DFT results

Compound  Space group  Case  Functional  Remark  Result
amorphous In-Zn oxide (In:Zn = 1:5)  -  Zn atom (neighbours O at 1.89, 2.02 and 2.07 Å; H at 1.58 Å; nearest metal Zn at 2.86 Å; 1.58 Å from the defect) at interstitial H (charge -1; as H on metal; nearest metals Zn at 1.6 Å, Zn at 1.9 Å, Zn at 2.4 Å, Zn at 2.4 Å and Zn at 2.9 Å)  LAK ΔSCF on r2SCAN geometries  not checked against measurements; a learned potential made the glass; usually not the lowest form at this charge; without the cell's charged background, about 0.2 eV higher per unit of positive charge  XPS chemical shift ΔE_b of the Zn 2p level relative to its mean in the defect-free film -0.07 eV
Mo adatom at a close-packed step on Mo(110) with Sb at alternate step-edge sites  -  -  transition-state theory on r2SCAN+rVV10  this method missed its lab check on barriers; the adatom is metastable, as it's lower once it enters or rearranges the surface; the slab's magnetism may be an artefact; the added element's arrangement is assumed; the prefactor is assumed, and may be tenfold off  step-down rate per path via exchange with a step-edge atom at 25 °C 1.4e-12 s⁻¹; step-down rate per path via exchange with a step-edge atom at 100 °C 9.9e-08 s⁻¹; step-down rate per path via exchange with a step-edge atom at 250 °C 0.034 s⁻¹; step-down rate per path via exchange with a step-edge atom at 400 °C 40 s⁻¹
*CHNH2 → *CNH2 + *H over W(110)  -  -  harmonic transition-state theory on rev-vdW-DF2  this method missed its lab check on barriers  base-10 logarithm of the forward reaction rate constant in s⁻¹ at 200 °C 10.9; base-10 logarithm of the forward reaction rate constant in s⁻¹ at 300 °C 11.3; base-10 logarithm of the forward reaction rate constant in s⁻¹ at 400 °C 11.6; lg(k_rev/s⁻¹) at 300 °C, site-normalised, unit coverages 5.5
isolated neutral Mn–Se diatomic system  -  lowest electronic state found, relative to the separated-atom limit  scalar-relativistic CCSD(T)  not checked against measurements  V(r = 0.9 Å) 173.9 eV; V(r = 1 Å) 107.9 eV; V(r = 1.2 Å) 43.20 eV; V(r = 1.3 Å) 27.15 eV; V(r = 1.4 Å) 16.70 eV; V(r = 1.5 Å) 9.734 eV
gaseous AlMe(NMe2)2⁻  -  doublet, anion of: bis(dimethylamido)(methyl)aluminium  ωB97X-D3(BJ)  the ion is at best metastable  Hirshfeld charge q(Al) 0.15 e; q_Hirshfeld(CH₃) -0.34 e; q_min (Hirshfeld, one NMe2 ligand) -0.42 e; max q_Hirshfeld(NMe2 ligand) -0.39 e; net Hirshfeld spin population at the Al site 0.70; integrated Hirshfeld spin density on the methyl group 0.10
gas-phase ion-pair formation e⁻ + HfCp(NH2)3 → Hf(NH2)3⁺ + Cp⁻ + e⁻  -  -  PBE0-D3(BJ)//ωB97X-D3(BJ)  not checked against measurements  thermodynamic energy threshold E_thr at 0 K 8.26 eV
reaction CuI* + Al* → AlI* + Cu* on Al-terminated θ-CuAl2(001)  -  -  harmonic transition-state theory on rev-vdW-DF2  this method missed its lab check on barriers; the saddle is only one stage's, and another may be higher; a lower minimum lies just before the saddle; DFT didn't follow the whole path  log₁₀(k_1/s⁻¹), forward step, per site with θ = 1 for each adsorbed reactant, T = 200 °C 8.2; log₁₀(k_1/s⁻¹), forward step, per site with θ = 1 for each adsorbed reactant, T = 300 °C 9.1; log₁₀(k_1/s⁻¹), forward step, per site with θ = 1 for each adsorbed reactant, T = 400 °C 9.7
removal of one neutral chlorine atom from gaseous MoClBr4⁻ to leave MoBr4⁻  -  -  ωB97M-V//ωB97X-D3(BJ)  not checked against measurements  ΔE_diss(0 K) 3.05 eV
gaseous SnH2Me2  -  name: dihydridodimethyltin  ωB97M-V//ωB97X-D3(BJ)  the ion is at best metastable  root-mean-square (RMS) radius of the orbital occupied by the extra electron in the geometry-optimized anion 2.5 angstrom
monoclinic Ga2O3  -  Pb substitutional on Ga, charge +1, on the Ga site with 6 O at 1.94 to 2.07 Å, atom: Ga with 4 O at 1.82 to 1.86 Å, 3.4 Å from the defect  r2SCAN ΔSCF  such values missed their lab check, which had only other elements  ΔE_B(Ga 2p) relative to the same site in the perfect lattice 0.44 eV; Ga 2p core-level shift with respect to the site-averaged pristine bulk value 0.48 eV; initial-state component of the gallium 2p XPS chemical shift, referenced to the same crystallographic site in the defect-free host 0.47 eV; final-state contribution to the Ga 2p core-level shift relative to the same site in the perfect crystal -0.03 eV
ScAl7N8  Cm, monoclinic  W substitutional on Sc, alloy with ordered site occupancies  r2SCAN with HSE06 band edges  spin-orbit coupling matters here, and is left out; less sure for a partly filled d or f shell; an unsure finite-size correction; the host's gap may be too narrow  (3+/2+) level relative to the valence band maximum 2.03 eV; (3+/2+) level's depth below the conduction band minimum 3.31 eV
the gas-phase dissociation Ga(SiCl3)Cl2 → GaCl2 + SiCl3  -  -  B2GP-PLYP-D3(BJ)//ωB97X-D3(BJ)  not checked against measurements  0 K bond dissociation energy 2.89 eV
Re2Al  I4/mmm, tetragonal  Re monovacancy  RPBE + transition-state theory with an assumed prefactor  the same calculation in r2SCAN missed its lab check on diffusion in compounds; the path's top is no true saddle, so the barrier is a little low  log10 of the basal-plane defect diffusion coefficient in cm²/s at 300 °C -18.6
antimony adatom on tantalum (110)  -  adsorption only, no surface reaction  r2SCAN+rVV10  this method missed its lab check  single-atom adsorption strength relative to the gas-phase atom (higher = more strongly bound) 4.73 eV
Ti at the (221)[1-10] Σ9 STGB of fcc Cu  -  solute coverage 1.3 atoms/nm²  r2SCAN  this method missed its lab check  solute segregation energy from its most stable site in bulk Cu to the most favourable segregation site (negative for exothermic segregation) -0.23 eV
InGaZnO4 (amorphous, low density, 5.53 g/cm³)  -  Ga atom (bonded to 4 O at 1.82 to 1.85 Å), non-defective cell, melt-quench realization 7  r2SCAN with semicore states  such values missed their lab check; a learned potential made the glass  ⁷¹Ga quadrupolar coupling constant C_Q -8.2 MHz
amorphous Al2O3 between Mo(110) electrodes  -  model's 7 O atoms bonded to three Mo and one Al in the amorphous Al2O3 in a stack  PBEsol on r2SCAN geometries  atoms' shifts narrowly missed their lab check; one small model of the interface; the stack has a lower, rebuilt form; the shift's zero is unsure by a few tenths of an eV  average initial-state contribution to the O 1s binding-energy shift, measured from the mean line 3 to 5.5 Å into the amorphous Al2O3 from the metal 0.81 eV; minimum O 1s initial-state CLS with respect to the average line position 3–5.5 Å from the metal in a-Al2O3 0.56 eV; max. initial-state O 1s BE shift vs. the mean BE in a-Al2O3, 3–5.5 Å from the metal 0.92 eV
amorphous Si2N2O substrate exposing 1.7 NH2, 3.4 OH and 3.4 NH sites per square nanometer  -  reaction O-H* + GeCl4 → O-GeCl3* + HCl, A = 1.18 nm² per cell  rev-vdW-DF2//r2SCAN+rVV10  not checked against measurements; its edge-sharing tetrahedra may be unusually reactive; one patch of a glass that a learned potential made; the adsorbed by-product has given its proton to another atom; the slab has a lower form  E(adsorbed products) − E(separated reactants) -0.42 eV; energy of desorption of the volatile product 0.40 eV
otherwise H-terminated 4H-SiC(0001) with bilayer steps  -  reaction SiHCl3(g) → SiCl3* + H* (dissociative adsorption; SiCl3 goes to the C atom and H to the Si atom) at an atom of a step's edge and the lower terrace's nearest (bare C and bare Si), A = 2.62 nm² per surface cell  HSE06-D3(BJ)//r2SCAN+rVV10  r2SCAN+rVV10 missed its lab check on barriers  forward reaction barrier from the adsorbed state 0.01 eV; apparent activation energy (TS relative to the separated reactants) -0.57 eV; energy barrier of the reverse step 2.48 eV; overall barrier height, largest energy difference between any state and a later, higher one 0.01 eV
C54 TiSi2(001) / one sheet of graphene / bcc Mo(110) junction  -  listed from the bottom up, matched at 7:28:21 surface cells, strained by up to 2.9%, each crystal's close-packed rows turned from the last one's by 7° then 4°, with a the shortest axis and c the longest, taking the sheet's zigzag rows  r2SCAN+rVV10  an idealized interface  interlayer spacing (between the lower TiSi2 and the graphene) 3.07 Å; shortest Si-C distance (between the lower TiSi2 and the graphene) 2.94 Å; shortest Ti-C distance (between the lower TiSi2 and the graphene) 2.32 Å
monoclinic HfO2  P2_1/c, monoclinic  Fe interstitial, charge +2, spin 2, about Ci symmetry, nucleus: O with 4 Hf at 2.17 to 2.28 Å, 2.57 Å from the atom with the most spin, mean of 2 alike  HSE06  the sign means little, as η is near 1  e²qQ/h for ¹⁷O 1.41 MHz; EFG asymmetry parameter η 0.96
the reaction WBr5* + Si* → WBr4* + SiBr* on Si-terminated tetragonal WSi2(112)  -  -  optB88-vdW//rev-vdW-DF2  the same calculation in rev-vdW-DF2 missed its lab check; further bonds break past the saddle  activation barrier from reactants adsorbed at infinite separation 0.84 eV
non-crystalline In–Ga–Zn oxide with [In]:[Ga]:[Zn] = 5:1:3  -  In atom (bonded to 6 O at 2.12 to 2.41 Å), non-defective cell, melt-quench realization 3  HSE06 on r2SCAN geometries  such values missed their lab check, which had only other elements; a learned potential made the glass  ¹¹⁵In quadrupole coupling C_Q (eQV_zz/h) 165 MHz
reaction CrO2Br2(g) + e⁻ → CrO2Br⁻(g) + Br(g)  -  -  PBE0-D3(BJ)//ωB97X-D3(BJ)  not checked against measurements; the double hybrid and the other functionals disagree  thermodynamic energy threshold E_thr at 0 K -1.20 eV
C dangling bond back-bonded to three Si atoms near the Al2O3/4H-SiC(0001) interface  -  1.0 Å into the 4H-SiC from interface 2, the C face, (000-1), of 4H-SiC against Al2O3, Fermi level at the VBM of 4H-SiC, against H2 molecules  r2SCAN  one site in one model; not checked against measurements  E^f (q = 0), H-passivated site as reference 1.89 eV; E^f (q = -1), H-passivated site as reference 2.91 eV
gas-phase dissociative ionization e⁻ + InEtCl2 → InEtCl⁺ + Cl + 2 e⁻  -  -  ωB97M-V//ωB97X-D3(BJ)  not checked against measurements  thermodynamic energy threshold E_thr at 0 K 10.75 eV
Si–Si bond scission by HF2⁻ in water for the silicon model cluster SiH2(OH)–SiH2SiH3  -  microsolvated by 3 extra waters, 1 mol/L etchant, associative route  ωB97M-V/SMD//B3LYP-D4  this method missed its lab check  E_elec(PC) rel. to isolated reactants -170.2 kJ/mol
gas-phase abstraction Ir(acac)(CO)2 + CH3 → Ir(CH3C(O)CHC(CH2)O)(CO)2 + CH4  -  acac: acetylacetonate  transition-state theory with Eckart tunneling on PBE0-D3(BJ)//ωB97X-D3(BJ)  not checked against measurements  log10 of the high-pressure-limit rate constant (cm³ molecule⁻¹ s⁻¹) at 100 °C -15.6; log10 of the high-pressure-limit rate constant (cm³ molecule⁻¹ s⁻¹) at 200 °C -15.1; log10 of the high-pressure-limit rate constant (cm³ molecule⁻¹ s⁻¹) at 300 °C -14.7; log10 of the high-pressure-limit rate constant (cm³ molecule⁻¹ s⁻¹) at 400 °C -14.4
(111) face of silicon with every top atom singly terminated by hydrogen and a subsequent HCl loading of 3.5 nm⁻²  -  recoil ejection of SiCl3 from the surface, single trajectory, recoil energy 3.779 eV, whole SiCl3 group kicked along the outward surface normal, 1 Si–Si bond to the surface, group's Si atom 1.10 Å below the topmost atom, 1.15 nm² cell, 0 K  r2SCAN molecular dynamics  -  change in potential energy ΔU at t = 22.79 fs 0.50 eV; change in potential energy ΔU at t = 49.19 fs 1.33 eV; change in potential energy ΔU at t = 82.19 fs 2.36 eV; change in potential energy ΔU at t = 137.19 fs 3.26 eV
unsupported (001) slab of rutile GeO2 (space group P42/mnm) containing 10 cation layers  -  uncovered surfaces  one-shot HSE06 on r2SCAN+rVV10 orbitals and geometries  not checked against measurements  surface energy (mean of both faces) 2.18 J m-2; energy with the rutile-structured bulk (P42/mnm) taken as zero 528.0 meV per cation
β-ZrF4(-111)  -  ligand transfer F* + SiCl4 → Cl* + SiFCl3, which hands Cl to a top Zr atom (originally bonded to 6 F), 1.80 nm² cell  HSE06-D3(BJ)//r2SCAN+rVV10  not checked against measurements  adsorption energy of the reactant in the initial state, negative when bound -0.59 eV; reaction energy from the separated reactants to the separated products -0.24 eV; ΔE from separated reactants to adsorbed products, prior to desorption -0.69 eV; E_des(product) 0.45 eV
gas-phase dissociation ZrCl2(OMe)⁻ → ZrCl(OMe) + Cl⁻  -  -  ωB97M-V//ωB97X-D3(BJ)  not checked against measurements; a ground state's spin is unsure  ΔE_diss(0 K) 2.78 eV